Relaxed structures from a DFT study of Si substituting for Al at the coincidence interface of Al3Sc(111) with Si-terminated 3C-SiC(111)

They can include metastable forms and reference structures, such as a clean host or a free molecule. Learned potentials proposed many of the starting structures, and made any amorphous part.

A periodic cell (Al71C52Sc24Si53), relaxed in r2SCAN with the first 42 atoms held:
200
Lattice="11.5584 0 0 -5.7792 10.0099 0 -5.7792 3.3366 24.418" pbc="T T T"
Si -1.353 5.386 20.948
Si -3.546 7.731 20.938
Si -0.467 8.432 20.938
Si -5.741 10.021 20.948
Si -2.613 10.748 20.938
Si 0.468 11.504 20.948
Si 0.934 3.042 20.951
Si 4.047 3.822 20.981
Si -4.425 4.646 20.951
Si 1.764 6.127 20.981
Si -6.657 6.952 20.981
Si 2.645 9.213 20.951
Si -7.988 12.307 20.989
C -3.136 5.917 21.523
C -0.034 6.62 21.521
C -5.331 8.262 21.521
C -2.209 8.97 21.458
C 0.899 9.693 21.523
C -4.389 11.3 21.523
C -1.26 12.028 21.521
C -0.912 3.6 21.637
C 2.263 4.311 21.634
C -6.189 5.163 21.634
C 3.079 7.427 21.634
C -7.508 10.533 21.637
C -9.764 12.778 21.637
Sc -5.177 3.928 23.545
Al -2.055 3.921 23.535
Sc 0.688 4.052 23.545
Al -0.542 6.639 23.52
Al -5.061 8.692 23.52
Sc -7.916 8.92 23.545
Al -6.658 11.362 23.535
Al -9.471 11.628 23.535
Al -1.023 11.58 23.52
Al 3.391 4.073 23.639
Al -6.547 6.259 23.639
Al -3.393 6.317 23.55
Al 2.309 6.569 23.639
Al 0.681 9.271 23.55
Al -3.914 11.323 23.55
Sc -2.209 8.97 23.655
Al -0.745 1.418 1.521
Al 2.146 1.416 1.463
Al 5.04 1.485 1.455
Al 7.856 1.468 1.522
Sc 0.726 3.884 1.468
Al -2.179 4.005 1.522
Al 3.621 3.967 1.527
Sc 6.507 4.046 1.465
Al -0.757 6.438 1.455
Al 2.101 6.422 1.527
Al -3.621 6.509 1.461
Al 4.987 6.512 1.524
Al -5.13 8.982 1.452
Sc -2.209 8.971 1.498
Al 0.627 8.979 1.462
Sc 3.476 8.972 1.466
Sc 3.583 2.287 3.833
Sc 9.349 2.298 3.816
Al 7.912 4.814 3.846
Sc 0.665 7.298 3.832
Sc 6.462 7.321 3.824
Al 0.691 2.285 3.851
Al 6.463 2.313 3.862
Al -0.754 4.791 3.861
Al 2.145 4.795 3.881
Al 5.013 4.818 3.874
Al -2.209 7.297 3.854
Al 3.556 7.295 3.877
Al -3.658 9.81 3.856
Al -0.758 9.808 3.855
Al 2.11 9.804 3.853
Al 5.001 9.804 3.857
Al -0.771 3.141 6.189
Al 2.13 3.15 6.222
Al 5.011 3.128 6.234
Al 7.89 3.124 6.189
Sc -2.231 5.65 6.241
Al 0.677 5.637 6.23
Al 6.459 5.637 6.196
Al -3.663 8.141 6.219
Al -0.765 8.126 6.222
Al 2.133 8.125 6.226
Al 5.032 8.148 6.211
Sc -5.079 10.648 6.24
Al -2.205 10.645 6.225
Sc 0.671 10.614 6.243
Al 3.574 10.631 6.19
Sc 3.599 5.652 6.33
Al 7.904 1.421 8.522
Al -0.747 1.478 8.521
Al -2.264 3.974 8.519
Al 5.025 1.437 8.625
Al 2.144 1.497 8.64
Sc 0.636 4.003 8.573
Sc 6.4 3.971 8.574
Al -3.699 6.479 8.611
Al -0.801 6.472 8.62
Al 2.096 6.465 8.642
Si 5.019 6.478 8.633
Al 0.699 8.93 8.644
Sc 3.645 8.924 8.576
Al -5.07 9.007 8.601
Sc -2.216 8.968 8.566
Al 3.545 3.95 8.65
Sc -2.22 2.29 10.717
Al 6.524 2.145 10.934
Al -0.95 4.805 10.936
Sc -5.18 7.347 10.936
Al -6.46 9.925 10.943
Sc 3.662 2.283 11.032
Al 0.664 2.428 10.997
Al -3.796 4.715 10.996
Al 2.132 4.826 10.975
Al 4.956 4.782 10.982
Sc 0.613 7.208 11.031
Al -2.343 7.293 10.953
Al 3.572 7.252 10.986
Al -0.714 9.705 10.961
Al 2.245 9.732 10.989
Al -3.614 9.888 10.96
Si -2.208 2.296 13.408
Si 0.887 3.026 13.45
Si 4.013 3.863 13.434
Si -4.389 4.607 13.448
Si -1.275 5.35 13.439
Si 1.82 6.133 13.433
Si 4.887 6.902 13.429
Si -3.482 7.644 13.415
Si -0.437 8.54 13.421
Si 2.655 9.26 13.447
Si -5.813 9.969 13.445
Si -2.728 10.719 13.423
Si 0.457 11.587 13.442
C 4.417 2.037 13.999
C 0.035 6.696 13.994
C -5.302 8.166 14.006
C 7.564 2.826 14.104
C -0.855 3.577 14.103
C 2.235 4.343 14.06
C 5.355 5.122 14.057
C -3.049 5.877 14.071
C 3.125 7.433 14.056
C -2.214 8.966 14.057
C 0.886 9.789 14.073
C -7.558 10.494 14.104
C -4.47 11.24 14.077
Si 0.028 6.682 15.933
Si -5.31 8.177 15.939
Si -1.347 12.05 15.935
Si -3.99 2.809 15.97
Si -0.874 3.582 15.97
Si 2.231 4.356 15.96
Si 5.346 5.112 15.958
Si -3.077 5.878 15.959
Si 3.136 7.431 15.958
Si -2.211 8.968 15.951
Si 0.902 9.764 15.961
Si -7.544 10.508 15.971
Si -4.454 11.267 15.963
C -1.753 7.175 16.543
C -3.991 9.472 16.547
C -0.884 10.26 16.544
C 2.665 2.556 16.553
C 5.774 3.314 16.558
C -2.655 4.087 16.578
C 0.46 4.884 16.559
C 3.571 5.633 16.567
C -4.871 6.388 16.553
C 1.359 7.955 16.551
C -7.083 8.702 16.561
C 2.241 11.024 16.579
C -6.215 11.797 16.579
Si -1.766 7.174 18.442
Si -3.985 9.485 18.443
Si -0.875 10.25 18.442
Si 2.682 2.555 18.455
Si 5.784 3.307 18.456
Si -2.657 4.086 18.463
Si 0.449 4.88 18.457
Si 3.571 5.633 18.467
Si -4.878 6.402 18.455
Si 1.349 7.942 18.454
Si -7.081 8.714 18.458
Si 2.244 11.024 18.463
Si -6.215 11.8 18.464
C -3.552 7.684 19.033
C -0.424 8.449 19.032
C -2.65 10.776 19.033
C 0.893 3.087 19.063
C 4.017 3.84 19.079
C -4.444 4.587 19.063
C -1.339 5.371 19.053
C 1.795 6.144 19.079
C -6.658 6.916 19.08
C 2.704 9.225 19.064
C -5.761 10.016 19.054
C 0.473 11.523 19.053
C -7.988 12.307 19.091

A periodic cell (Al71C52Sc24Si53), relaxed in r2SCAN with the first 42 atoms held:
200
Lattice="11.5584 0 0 -5.7792 10.0099 0 -5.7792 3.3366 24.418" pbc="T T T"
Si -1.353 5.386 20.948
Si -3.546 7.731 20.938
Si -0.467 8.432 20.938
Si -5.741 10.021 20.948
Si -2.613 10.748 20.938
Si 0.468 11.504 20.948
Si 0.934 3.042 20.951
Si 4.047 3.822 20.981
Si -4.425 4.646 20.951
Si 1.764 6.127 20.981
Si -6.657 6.952 20.981
Si 2.645 9.213 20.951
Si -7.988 12.307 20.989
C -3.136 5.917 21.523
C -0.034 6.62 21.521
C -5.331 8.262 21.521
C -2.209 8.97 21.458
C 0.899 9.693 21.523
C -4.389 11.3 21.523
C -1.26 12.028 21.521
C -0.912 3.6 21.637
C 2.263 4.311 21.634
C -6.189 5.163 21.634
C 3.079 7.427 21.634
C -7.508 10.533 21.637
C -9.764 12.778 21.637
Sc -5.177 3.928 23.545
Al -2.055 3.921 23.535
Sc 0.688 4.052 23.545
Al -0.542 6.639 23.52
Al -5.061 8.692 23.52
Sc -7.916 8.92 23.545
Al -6.658 11.362 23.535
Al -9.471 11.628 23.535
Al -1.023 11.58 23.52
Al 3.391 4.073 23.639
Al -6.547 6.259 23.639
Al -3.393 6.317 23.55
Al 2.309 6.569 23.639
Al 0.681 9.271 23.55
Al -3.914 11.323 23.55
Sc -2.209 8.97 23.655
Al -0.75 1.424 1.523
Al 2.141 1.42 1.462
Al 5.035 1.491 1.454
Al 7.852 1.474 1.522
Sc 0.721 3.89 1.47
Al -2.185 4.013 1.525
Al 3.616 3.974 1.524
Sc 6.503 4.053 1.467
Al -0.763 6.444 1.456
Al 2.096 6.429 1.523
Al -3.626 6.516 1.463
Al 4.984 6.519 1.523
Al -5.133 8.985 1.454
Sc -2.213 8.977 1.498
Al 0.623 8.985 1.463
Sc 3.473 8.977 1.468
Sc 3.574 2.298 3.827
Sc 9.34 2.31 3.819
Sc 0.657 7.31 3.832
Sc 6.454 7.329 3.832
Al 0.682 2.296 3.853
Al 6.453 2.322 3.862
Al -0.765 4.806 3.864
Al 2.129 4.803 3.87
Al 5.008 4.828 3.871
Al 7.904 4.829 3.85
Al -2.219 7.312 3.861
Al 3.547 7.308 3.871
Al -3.666 9.819 3.859
Al -0.769 9.819 3.857
Al 2.099 9.816 3.853
Al 4.994 9.813 3.863
Al 4.997 3.143 6.232
Al 7.881 3.147 6.189
Al -0.78 3.162 6.191
Al 2.118 3.162 6.217
Sc -2.242 5.673 6.247
Al 0.66 5.661 6.234
Al 6.436 5.658 6.229
Al 2.117 8.145 6.228
Al -3.673 8.164 6.232
Al -0.785 8.153 6.235
Al 5.01 8.158 6.232
Sc 0.661 10.634 6.243
Sc -5.09 10.668 6.239
Al -2.216 10.658 6.226
Al 3.564 10.652 6.188
Sc 3.557 5.655 6.276
Al -0.761 1.514 8.521
Al 7.889 1.45 8.524
Al -2.262 4.006 8.523
Al 2.126 1.525 8.623
Al 5.009 1.463 8.615
Sc 6.421 3.943 8.583
Sc 0.638 4.029 8.583
Al 3.552 3.986 8.631
Al -0.817 6.502 8.627
Al 2.113 6.499 8.637
Al -5.106 9.027 8.603
Sc -2.246 9.012 8.616
Al 0.681 8.956 8.647
Sc 3.607 9.004 8.581
Al -3.716 6.503 8.66
Al 5.012 6.498 8.652
Sc -2.242 2.333 10.719
Al 6.493 2.177 10.949
Al -0.956 4.842 10.932
Al -6.471 10.006 10.942
Si -3.623 9.962 10.912
Sc 3.611 2.28 11.001
Al 0.639 2.454 10.996
Al -3.814 4.768 11.004
Al 4.953 4.813 10.989
Al 2.132 4.87 10.973
Sc 0.602 7.243 11.031
Al -2.32 7.319 10.992
Al 3.592 7.304 10.975
Al -0.716 9.743 10.981
Al 2.229 9.764 11.005
Sc -5.112 7.544 11.081
Si -2.204 2.284 13.41
Si 0.895 3.019 13.445
Si 4.018 3.849 13.431
Si -1.269 5.339 13.443
Si 1.819 6.125 13.431
Si 4.879 6.883 13.431
Si -3.449 7.619 13.425
Si -0.425 8.538 13.425
Si 2.657 9.254 13.45
Si -5.821 9.96 13.426
Si -2.716 10.7 13.419
Si 0.464 11.583 13.447
Si -4.382 4.599 13.454
C 4.421 2.026 14.005
C 0.038 6.689 13.999
C -5.292 8.149 13.972
C 7.57 2.819 14.109
C -0.848 3.565 14.102
C 2.24 4.334 14.059
C 5.358 5.109 14.06
C -3.038 5.861 14.085
C 3.124 7.425 14.058
C -2.204 8.959 14.056
C 0.892 9.785 14.081
C -7.555 10.485 14.108
C -4.461 11.224 14.056
Si 0.032 6.677 15.935
Si -5.304 8.168 15.923
Si -1.344 12.043 15.938
Si -3.985 2.803 15.974
Si -0.869 3.575 15.969
Si 2.234 4.349 15.958
Si 5.348 5.104 15.959
Si -3.071 5.868 15.966
Si 3.137 7.424 15.959
Si -2.205 8.963 15.953
Si 0.906 9.759 15.966
Si -7.54 10.501 15.97
Si -4.448 11.258 15.952
C -4.868 6.382 16.549
C -1.75 7.17 16.545
C -3.989 9.464 16.538
C -0.881 10.255 16.547
C 2.666 2.549 16.551
C 5.777 3.307 16.561
C -2.649 4.08 16.582
C 0.463 4.878 16.559
C 3.573 5.626 16.568
C 1.362 7.95 16.554
C -7.077 8.694 16.555
C 2.245 11.019 16.583
C -6.209 11.789 16.574
Si -1.764 7.171 18.443
Si -3.984 9.48 18.44
Si -0.873 10.247 18.444
Si 2.682 2.551 18.454
Si 5.786 3.303 18.458
Si -2.654 4.082 18.465
Si 0.451 4.876 18.456
Si 3.572 5.629 18.467
Si -4.876 6.4 18.453
Si 1.351 7.938 18.455
Si -7.077 8.709 18.454
Si 2.247 11.02 18.465
Si -6.211 11.796 18.461
C -3.551 7.682 19.032
C -0.422 8.446 19.034
C -2.649 10.772 19.032
C 0.894 3.084 19.062
C 4.018 3.837 19.079
C -4.442 4.585 19.063
C -1.337 5.368 19.053
C 1.796 6.141 19.08
C -6.656 6.913 19.079
C 2.707 9.222 19.063
C -5.759 10.012 19.052
C 0.475 11.52 19.054
C -7.985 12.303 19.091

A slab (Al71C52Sc24Si53, net moment 2.7 μB), relaxed in r2SCAN with the first 42 atoms held:
200
Lattice="11.5584 0 0 -5.7792 10.0099 0 0 0 35.03" pbc="T T F"
Si 0.038 0.011 13.966
Si 3.166 0.738 13.956
Si 6.247 1.494 13.966
Si 9.35 2.297 14.007
Si 0.934 3.042 13.97
Si 4.047 3.822 13.999
Si 7.133 4.646 13.97
Si -1.353 5.386 13.966
Si 1.764 6.127 13.999
Si 4.901 6.952 13.999
Si -3.546 7.731 13.956
Si -0.467 8.432 13.956
Si 2.645 9.213 13.97
C 1.39 1.29 14.541
C 4.519 2.018 14.539
C -3.136 5.917 14.541
C -0.034 6.62 14.539
C 6.227 8.263 14.539
C -2.209 8.97 14.476
C 0.899 9.693 14.541
C 9.83 0.523 14.655
C 7.574 2.768 14.655
C -0.912 3.6 14.655
C 2.263 4.312 14.652
C 5.369 5.163 14.652
C 3.079 7.427 14.652
Al 4.756 1.57 16.538
Al -0.542 6.639 16.538
Al 6.497 8.692 16.538
Al 1.865 1.313 16.568
Al 10.68 1.352 16.554
Al 7.867 1.618 16.554
Al -2.055 3.921 16.554
Sc 6.381 3.928 16.563
Sc 0.688 4.052 16.563
Al -3.393 6.317 16.568
Sc 3.642 8.921 16.563
Al 0.681 9.271 16.568
Al 3.391 4.073 16.657
Al 5.011 6.259 16.657
Al 2.309 6.569 16.657
Sc -2.209 8.97 16.673
Si 1.35 1.274 4.884
Si 0.059 0.032 6.526
Si 3.069 0.777 6.523
Si 6.237 1.523 6.482
Si 9.347 2.295 6.483
Si 0.913 3.014 6.522
Si 4.012 3.845 6.481
Si 7.132 4.598 6.485
Si -1.315 5.369 6.482
Si 1.783 6.145 6.48
Si 4.909 6.92 6.481
Si -3.54 7.686 6.479
Si -0.436 8.463 6.484
Si 2.689 9.227 6.482
C 4.442 2.042 7.046
C 6.245 8.22 7.049
C -2.223 8.988 7.049
C 9.815 0.504 7.056
C 7.57 2.803 7.072
C -0.865 3.567 7.059
C 2.229 4.338 7.052
C 5.354 5.121 7.062
C -3.096 5.887 7.059
C 0.008 6.665 7.062
C 3.13 7.426 7.059
C 0.907 9.738 7.062
C 1.347 1.278 7.264
Si 9.803 0.502 8.976
Si 4.454 2.041 8.969
Si 7.571 2.805 8.974
Si -0.875 3.581 8.977
Si 2.234 4.351 8.975
Si 5.348 5.117 8.969
Si -3.101 5.891 8.967
Si 0.012 6.665 8.969
Si 3.131 7.428 8.969
Si 6.241 8.207 8.971
Si -2.213 8.976 8.968
Si 0.907 9.736 8.97
Si 1.347 1.277 9.091
C 4.907 0.244 9.559
C 8.027 1.009 9.57
C -0.443 1.795 9.608
C 2.688 2.571 9.605
C 5.79 3.318 9.57
C 8.901 4.089 9.569
C 0.456 4.869 9.573
C 3.57 5.631 9.573
C 6.675 6.402 9.567
C -1.769 7.176 9.557
C 1.357 7.94 9.571
C 4.466 8.714 9.572
C -3.985 9.479 9.594
Si 4.91 0.236 11.462
Si 8.024 1.012 11.474
Si -0.444 1.795 11.495
Si 2.695 2.565 11.496
Si 5.794 3.31 11.475
Si 8.9 4.089 11.473
Si 0.447 4.871 11.477
Si 3.571 5.634 11.483
Si 6.676 6.408 11.474
Si -1.774 7.174 11.46
Si 1.348 7.937 11.475
Si 4.471 8.721 11.477
Si -3.98 9.483 11.482
C -0.426 8.445 12.046
C 0.016 0.009 12.069
C 3.136 0.768 12.053
C 6.256 1.513 12.062
C 9.343 2.299 12.103
C 0.893 3.086 12.083
C 4.027 3.847 12.098
C 7.117 4.592 12.074
C -1.34 5.37 12.062
C 1.794 6.139 12.091
C 4.896 6.921 12.089
C -3.554 7.683 12.054
C 2.7 9.227 12.077
Al 0.63 2.308 18.897
Sc 3.478 2.302 18.895
Al 6.431 2.311 18.889
Sc 9.351 2.298 18.921
Al 7.926 4.748 18.894
Al -0.736 4.821 18.887
Sc 6.507 7.22 18.9
Sc 0.731 7.383 18.897
Al 2.164 9.847 18.892
Al 5.023 9.772 18.887
Al -0.787 9.852 18.95
Al 2.079 4.806 18.961
Al 5.036 4.755 18.961
Al -2.153 7.3 18.952
Al 3.602 7.34 18.961
Al -3.68 9.76 18.951
Sc 6.467 0.643 21.246
Sc 0.669 0.619 21.252
Al 3.56 0.623 21.287
Al 9.356 0.619 21.276
Al -0.755 3.138 21.277
Al 2.107 3.136 21.277
Al 5.007 3.128 21.291
Al 7.903 3.133 21.282
Sc -2.195 5.625 21.252
Al 0.687 5.645 21.291
Sc 3.577 5.635 21.271
Al 6.471 5.613 21.287
Al -3.642 8.121 21.297
Al -0.755 8.15 21.293
Al 5.031 8.123 21.297
Al 2.143 8.152 21.283
Al -0.765 1.464 23.625
Al 2.129 1.461 23.629
Al 5.018 1.459 23.635
Al 7.912 1.461 23.63
Al -2.201 3.977 23.645
Al 3.576 3.977 23.649
Al -0.757 6.466 23.644
Al 2.131 6.467 23.646
Al 0.685 8.971 23.647
Sc 0.687 3.965 23.656
Sc 6.468 3.961 23.656
Al -3.648 6.466 23.663
Al 5.03 6.466 23.661
Al -5.093 8.966 23.662
Sc -2.204 8.966 23.663
Sc 3.576 8.967 23.654
Sc 3.576 2.293 25.945
Sc 9.357 2.294 25.947
Al 0.688 2.332 26.034
Al 6.467 2.289 26.029
Sc 0.688 7.295 25.976
Al -3.624 9.814 26.037
Al 4.998 9.813 26.035
Al -0.738 4.787 26.062
Al 2.113 4.785 26.064
Al 5.048 4.775 26.06
Al 7.886 4.775 26.063
Al -2.209 7.308 26.055
Al 3.585 7.311 26.053
Sc 6.467 7.301 26.059
Al -0.796 9.779 26.053
Al 2.17 9.78 26.052
Sc 6.468 0.617 28.332
Sc 0.687 0.689 28.335
Sc -2.24 5.648 28.367
Sc 3.617 5.65 28.365
Al -3.525 8.3 28.423
Al 4.902 8.298 28.427
Al 3.592 0.652 28.495
Al 9.343 0.651 28.498
Al 5.009 3.069 28.459
Al 7.927 3.072 28.466
Al -0.736 3.191 28.477
Al 2.115 3.189 28.478
Al 0.69 5.626 28.515
Al -0.751 8.138 28.508
Al 2.128 8.135 28.509

A slab (Al71C52Sc24Si53, net moment 1 μB), relaxed in r2SCAN with the first 42 atoms held:
200
Lattice="11.5584 0 0 -5.7792 10.0099 0 0 0 35.03" pbc="T T F"
Si 0.038 0.011 13.966
Si 3.166 0.738 13.956
Si 6.247 1.494 13.966
Si 9.35 2.297 14.007
Si 0.934 3.042 13.97
Si 4.047 3.822 13.999
Si 7.133 4.646 13.97
Si -1.353 5.386 13.966
Si 1.764 6.127 13.999
Si 4.901 6.952 13.999
Si -3.546 7.731 13.956
Si -0.467 8.432 13.956
Si 2.645 9.213 13.97
C 1.39 1.29 14.541
C 4.519 2.018 14.539
C -3.136 5.917 14.541
C -0.034 6.62 14.539
C 6.227 8.263 14.539
C -2.209 8.97 14.476
C 0.899 9.693 14.541
C 9.83 0.523 14.655
C 7.574 2.768 14.655
C -0.912 3.6 14.655
C 2.263 4.312 14.652
C 5.369 5.163 14.652
C 3.079 7.427 14.652
Al 4.756 1.57 16.538
Al -0.542 6.639 16.538
Al 6.497 8.692 16.538
Al 1.865 1.313 16.568
Al 10.68 1.352 16.554
Al 7.867 1.618 16.554
Al -2.055 3.921 16.554
Sc 6.381 3.928 16.563
Sc 0.688 4.052 16.563
Al -3.393 6.317 16.568
Sc 3.642 8.921 16.563
Al 0.681 9.271 16.568
Al 3.391 4.073 16.657
Al 5.011 6.259 16.657
Al 2.309 6.569 16.657
Sc -2.209 8.97 16.673
Si 3.124 0.758 6.498
Si 6.238 1.525 6.497
Si 9.356 2.296 6.505
Si 0.902 3.071 6.503
Si 4.009 3.841 6.501
Si 7.127 4.599 6.502
Si -1.32 5.377 6.502
Si 1.788 6.153 6.501
Si 4.908 6.91 6.5
Si -3.543 7.683 6.499
Si -0.434 8.456 6.501
Si 2.686 9.226 6.498
Si -5.762 9.995 6.501
C 9.798 0.501 7.078
C 1.346 1.277 7.076
C 4.457 2.045 7.072
C 7.576 2.803 7.077
C -0.875 3.586 7.081
C 2.233 4.359 7.08
C 5.351 5.114 7.079
C -3.101 5.888 7.077
C 0.011 6.665 7.079
C 3.132 7.429 7.076
C 6.238 8.199 7.076
C -2.212 8.973 7.071
C 0.904 9.736 7.072
Si 9.798 0.502 8.979
Si 1.347 1.278 8.979
Si 4.459 2.041 8.976
Si 7.572 2.804 8.979
Si -0.878 3.586 8.982
Si 2.235 4.358 8.983
Si 5.348 5.115 8.982
Si -3.103 5.889 8.979
Si 0.012 6.664 8.98
Si 3.133 7.429 8.98
Si 6.239 8.201 8.978
Si -2.21 8.972 8.973
Si 0.906 9.736 8.976
C 4.908 0.243 9.569
C 8.023 1.008 9.582
C -0.432 1.793 9.583
C 2.68 2.564 9.582
C 5.793 3.318 9.583
C 8.898 4.089 9.583
C 0.455 4.87 9.586
C 3.573 5.633 9.59
C 6.675 6.399 9.583
C -1.769 7.172 9.571
C 1.357 7.94 9.582
C 4.465 8.714 9.584
C -3.988 9.489 9.571
Si 4.91 0.235 11.464
Si 8.024 1.012 11.477
Si -0.434 1.792 11.477
Si 2.688 2.557 11.479
Si 5.795 3.31 11.479
Si 8.9 4.087 11.477
Si 0.447 4.87 11.481
Si 3.571 5.634 11.489
Si 6.677 6.408 11.48
Si -1.775 7.174 11.465
Si 1.348 7.937 11.479
Si 4.471 8.721 11.48
Si -3.982 9.493 11.465
C 0.017 0.01 12.07
C 3.135 0.768 12.054
C 6.256 1.513 12.07
C 9.35 2.297 12.102
C 0.894 3.084 12.084
C 4.023 3.842 12.098
C 7.117 4.591 12.084
C -1.341 5.369 12.07
C 1.793 6.138 12.099
C 4.897 6.921 12.099
C -3.556 7.69 12.055
C -0.425 8.444 12.054
C 2.701 9.226 12.084
Al 0.628 2.307 18.894
Sc 3.477 2.3 18.897
Al 6.431 2.309 18.888
Sc 9.351 2.297 18.924
Al 7.925 4.748 18.893
Al -0.737 4.821 18.887
Sc 6.506 7.219 18.895
Sc 0.731 7.383 18.897
Al 2.163 9.848 18.892
Al 5.022 9.772 18.888
Al 2.079 4.806 18.961
Al 5.036 4.755 18.96
Al -2.154 7.3 18.951
Al 3.601 7.341 18.96
Al -3.682 9.761 18.951
Al -0.786 9.852 18.951
Sc -2.194 5.625 21.248
Sc 0.668 0.623 21.253
Al 3.557 0.627 21.292
Sc 6.466 0.645 21.251
Al 9.356 0.622 21.281
Al -0.757 3.137 21.283
Al 2.107 3.135 21.282
Al 5.004 3.127 21.288
Al 7.904 3.131 21.281
Al 0.686 5.646 21.292
Sc 3.573 5.634 21.267
Al 6.47 5.615 21.278
Al -3.642 8.124 21.291
Al -0.754 8.15 21.294
Al 5.03 8.127 21.291
Al 2.143 8.153 21.283
Al -0.763 1.462 23.645
Al 2.123 1.46 23.648
Al 5.017 1.464 23.647
Al 7.908 1.466 23.642
Al -2.2 3.964 23.639
Al 3.571 3.964 23.641
Sc 6.466 3.966 23.648
Al -3.647 6.468 23.643
Al -0.761 6.469 23.648
Al 2.13 6.471 23.649
Al 5.024 6.468 23.64
Al 0.684 8.979 23.648
Sc 0.684 3.966 23.66
Al -5.095 8.965 23.652
Sc -2.206 8.972 23.661
Sc 3.575 8.974 23.652
Sc 3.575 2.301 25.976
Al 6.464 2.314 26.038
Sc 9.355 2.302 25.979
Al 5.051 4.776 26.022
Al 7.879 4.776 26.026
Al -2.206 7.328 26.049
Sc 0.686 7.305 25.981
Al 3.576 7.329 26.046
Sc 6.465 7.287 25.984
Al 0.685 2.334 26.058
Al -0.74 4.793 26.063
Al 2.112 4.793 26.064
Al -3.628 9.792 26.055
Al -0.791 9.788 26.056
Al 2.163 9.787 26.053
Al 5 9.794 26.052
Sc 0.686 0.644 28.346
Sc 6.467 0.613 28.335
Sc -2.285 5.634 28.335
Sc 3.66 5.636 28.331
Si 6.469 5.601 28.37
Al 3.578 0.604 28.5
Al 9.356 0.604 28.501
Al 5.072 3.126 28.482
Al 7.86 3.127 28.484
Al -0.757 3.165 28.517
Al 2.132 3.167 28.514
Al 0.691 5.611 28.514
Al -0.805 8.135 28.507
Al 2.178 8.131 28.511
Al -3.654 8.169 28.491
Al 5.025 8.173 28.489
